First-principles data

[DFT-PBEsol] VTaO4 (space group Pnc2): formation energy from the elements = -2.64 eV/atom
[DFT-PBEsol] lanthanum diiodide (LaI2), two-dimensional structure: D(E) averaged from about 0.2 eV below to about 0.2 eV above E_F = 0.371 states/eV per atom
[DFT (LDA)] monoclinic RbKH4N2 (space group Pm), -0.75% uniaxial strain along [100]: average volume per atom = 12.6 Å^3/atom
[DFT-PBEsol] monoclinic Ga2AlN3 (space group Cm), -1.5% biaxial strain in the (001) plane: hole effective mass m_h* harmonically averaged over directions = 0.554 mₑ, strain energy E_s = 5.905 meV/atom, average in-plane normal stress (+ tensile, − compressive) = -5.670 GPa
[r2SCANh] monoclinic Bi4AsO4I (space group C2/m), +1.5% uniaxial strain along [001], other dimensions held: theoretical direct band gap = 1.060 eV
[PBE+D3(BJ)] trigonal In2Ga6TeSe7 (space group P3m1): hole effective mass m_h* harmonically averaged over directions = 0.147 mₑ
[DFT-PBE] rhombohedral zinc tin nitride (ZnSnN2) (space group R3m): average volume per atom = 14.1 Å^3/atom
[MACE-MPA-0 (machine-learned potential)] cubic BaCaHf2O6 (space group Fm-3m): bulk modulus K = 166 GPa
[SevenNet-l3i5 (machine-learned potential)] RhCo (space group P-6m2), +1.2% biaxial strain in the (10-10) plane: frequency of the lowest Γ-point optical mode (negative values denote imaginary frequencies) = 125.3 cm⁻¹
[DFT-PBEsol] half-Heusler TiPdSn: Voigt–Reuss–Hill shear modulus = 52.77 GPa, VRH Young's modulus = 139.9 GPa, second-order elastic constant C11 = 188.7 GPa, second-order elastic constant C12 = 106.1 GPa, second-order elastic constant C44 = 62.16 GPa
[DFT-PBE] Al4C2Sn (space group R3m): crystallographic density D_x = 3.782 g/cm³, mean nearest-neighbor separation = 2.164 Å, lattice parameter a = 3.267 Å, cell length c = 35.73 Å, mean distance d_avg of the 4 nearest atoms from the Sn site = 3.144 Å
[DFT-PBEsol] Pb2HfTiO6 (space group P4/mmm), at 20 GPa: theoretical energy gap = 1.51 eV
[MACE-MPA-0 (machine-learned potential)] monoclinic Pt5AgCu3Al3 (space group P2/m): average volume per atom = 14.3 Å^3/atom
[DFT-r2SCAN] rock-salt sodium iodide, -1.5% uniaxial strain along [111]: effective mass of electrons = 0.28 mₑ
[r2SCANh] DyTaO4 (space group P2/c) (remark: not the ground state): largest local magnetic moment (spin contribution) = 4.939 μ_B
[MACE-MPA-0 (machine-learned potential)] NbMoN2 (space group P-3m1): Voigt–Reuss–Hill shear modulus = 176.3 GPa, VRH Young's modulus = 458.8 GPa, second-order elastic constant C11 = 598.9 GPa, second-order elastic constant C12 = 274.8 GPa, second-order elastic constant C13 = 221.6 GPa, second-order elastic constant C33 = 848.2 GPa
[GFN1-xTB (tight binding)] Mo6SnS8 (space group R-3), +1.6% biaxial strain in the (10-10) plane: theoretical energy gap = 0.00 eV; vs experimental value: unstrained Mo6SnS8 (Chevrel phase, rhombohedral, R-3): band gap = 0 eV (a metal, no gap)
[PET-MAD-S 1.6 (machine-learned potential)] orthorhombic TiTaAl6 (space group Cmmm), +3% biaxial strain in the (001) plane, other dimensions held: strain energy E_s = 24.46 meV/atom, average in-plane normal stress (+ tensile, − compressive) = 7.832 GPa
[DFT (LDA)] Zr3Se4Te2, two-dimensional structure, on the lattice of Pt3Se4Te2: D(E) averaged from about 0.2 eV below to about 0.2 eV above E_F = 0.187 states/eV per atom
[PBE+D3] Li2N2S3O3 (space group C2), +1% uniaxial strain along [100]: effective mass of electrons = 1.28 mₑ
[PET-OMat-S (machine-learned potential)] Co3Si2 (space group P-6m2): average volume per atom = 11.9 Å^3/atom
[DFT-r2SCAN] Ge9Si (space group I-4m2), +2.25% shear strain between [001] and [110]: strain energy E_s = 2.467 meV/atom, shear stress component = 1.555 GPa
[DFT-PBEsol] tetrataenite (NiFe), +2% biaxial strain in the (110) plane: D(E) averaged from about 0.2 eV below to about 0.2 eV above E_F = 0.642 states/eV per atom, mean magnitude of the group velocity on the Fermi surface = 4.497 10⁵ m/s, spin polarization near E_F = -28.48 %, largest local magnetic moment (spin contribution) = 2.537 μ_B, strain energy E_s = 5.748 meV/atom, average in-plane normal stress (+ tensile, − compressive) = 4.047 GPa; vs experimental value: unstrained Fe0.5Ni0.5 (alloy, Fm-3m): ordered moment = 2.54 μB (single crystal, for Fe, 300 K, disordered, neutron scattering)
[DFT-PBE] ZrCoH3 (space group Cmcm), -1.5% biaxial strain in the (001) plane: D(E) averaged from about 0.2 eV below to about 0.2 eV above E_F = 0.365 states/eV per atom, spin polarization near E_F = 4.26 %, largest local magnetic moment (spin contribution) = 0.607 μ_B, strain energy E_s = 2.973 meV/atom, average in-plane normal stress (+ tensile, − compressive) = -3.941 GPa